Calculated properties

Pt8Ni (I4/mmm), (100) surface, 12.3 Å film | EAM (force field) | surface energy: 2.54 J/m²
wurtzite-derived BeSiN2, Sn_Si, 1 in every 8 substituted | r2SCAN | substitution energy: 4.63 eV
Ta3WO6 (R3) | HSE06 (remark: doubtful: the cells may differ in a second way, such as a distortion that only some of them made, so their differences needn't come from the stated change) | density of states within about 0.4 eV of the Fermi level: 0.391 states/eV per atom
huntite-type DyAl3B4O12, neutral V_O (site 1 of 3), 40-site supercell | PBEsol | mean outward shift of the defect site's first shell of neighbours: -0.107 Å | largest shift of a host atom: 0.107 Å
KYIn2I6 (R3, #146) | HSE06 | lattice constant a: 8.628 Å | lattice constant c: 22.29 Å
Zr2In (P63/mmc), (10-10) surface, 8.7 Å film | optB88-vdW | theoretical band gap: 0.00 eV
EuTiO3Cl, slab cut parallel to the (100) plane, ≈9 Å thick, O → S substitution at the outermost O sites | HSE06 | theoretical band gap: 1.64 eV
Cr5Te6Se2 (C2/m, #12), neutral V_Se, 26-atom supercell, elemental reference states | SCAN (remark: doubtful: it includes the strain energy of another functional's geometry) | formation energy: 2.24 eV
Ca5Ir3S12 (P-62m, #189) | PBEsol | elastic constant C33: 151.9 GPa | elastic constant C44: 29.69 GPa | highest zone-centre vibration of the computed cell: 345.7 cm⁻¹ | Poisson's ratio (Hill average): 0.352 | longitudinal speed of sound in a polycrystal: 4.329 km/s | transverse speed of sound in a polycrystal: 2.071 km/s
Sc5CSe4 (I4/m), Br substituting for Se, 1 in 12 | PET-OMAD-S (machine-learned potential) | substitution energy: 1.14 eV
Sr2ZnHg2Al (P-6m2, #187) | HSE06 | density of states within about 0.4 eV of the Fermi level: 0.482 states/eV per atom
hexagonal NiS, at a (0001) biaxial strain of -1.5% | r2SCAN | density of states within about 0.4 eV of the Fermi level: 0.700 states/eV per atom
Si7C5Ge2 (Imm2) | LDA | density of states within about 0.4 eV of the Fermi level: 0.115 states/eV per atom
B2 BeCu, (110) slab, slab thickness = 15.1 Å | PBEsol | theoretical band gap: 0.00 eV
TaNbNi2Al4 (Cm), Sn substituting for Ta, 1 in 4 | r2SCAN+SOC | density of states within about 0.4 eV of the Fermi level: 0.577 states/eV per atom
LaRuCo2 (R3m) | r2SCAN+rVV10 | density of states within about 0.2 eV of the Fermi level: 0.867 states/eV per atom | mean Fermi velocity: 2.552 10⁵ m/s | spin polarisation near the Fermi level: -18.64 % | largest spin moment on one atom: 1.690 μB
ordered Hf0.25Ti1.75CN (R3m, #160), Fe_Ti (site 4 of 7), x_Fe = 14.3% | r2SCAN | density of states within about 0.4 eV of the Fermi level: 0.329 states/eV per atom | spin polarisation near the Fermi level: -21.28 % | net spin moment of the cell: 1.016 μB | largest spin moment on one atom: 1.131 μB
HfPt2S2Se4 (C2/m), sheet, 2 layers | HISS+SOC | electron affinity: 4.36 eV
La3PSe2 (C2/m), (010) surface, 12.7 Å film | HSE06 | work function: 2.49 eV
Zr2PtSi2 (C2/m), Ti substituting for Zr, 1 in 14 | HSE06 | substitution energy: 0.81 eV
BaFeRhP2 (I-4m2, #119), neutral V_Ba, 25-atom supercell, elemental reference states | vdW-DF-cx (remark: doubtful: it includes the strain energy of another functional's geometry) | formation energy: 3.32 eV
Ag3Cu2 (R-3m, #166), (11-20) slab, slab thickness = 11.1 Å | r2SCAN+D4 | work function: 4.20 eV
Hf2Ta3Nb2C7 (I4mm, #107), B_C (site 6 of 7), x_B = 14.3% | r2SCAN+SOC | density of states within about 0.4 eV of the Fermi level: 0.294 states/eV per atom
Zr5Ru (P4/mmm, #123), (110) slab, slab thickness = 4.6 Å | EV93 | density of states within about 0.2 eV of the Fermi level: 1.237 states/eV per atom
BiSeO (I4/mmm, #139) | HSE12s | theoretical widest gap near the Fermi level: 1.040 eV | theoretical gap between filled and empty levels: 1.040 eV
MgCu2In (P63/mmc, #194), (10-10) slab, slab thickness = 11.3 Å | r2SCAN+D3(BJ)-ATM | surface energy: 1.61 J/m²
Heusler MnFe2Si | PBEsol+DMFT | largest lasting moment of a d shell in the paramagnet: 2.666 μB | largest instantaneous moment of a d shell: 3.012 μB
Ti2TaW2N5 (P3m1, #156), neutral W_Ti (site 1 of 2), 40-site supercell | r2SCAN+D3(BJ) | density of states within about 0.4 eV of the Fermi level: 0.382 states/eV per atom
Sc6FeRu8Sn3 (P-31m), far pair | r2SCAN+rVV10 (remark: doubtful: it includes the strain energy of another functional's geometry) | interaction energy of the pair (negative for attraction): 0.073 eV
Zr6N5O (C2/m, #12), (010) slab, slab thickness = 9.7 Å | BLYP | work function: 2.60 eV
stannite Cu2ZnGeS4 (I-42m), Re substituting for Zn, 1 in 5 | MS0 (remark: doubtful) | net spin moment of the cell: 0.986 μB
Ti4NbC4 (I4/m, #87), B_C, 1 in every 16 substituted | r2SCAN | lattice constant a: 6.944 Å | lattice constant c: 4.315 Å | mean distance from the doped site to its 6 nearest neighbours: 2.205 Å | change in volume per atom: 0.598 %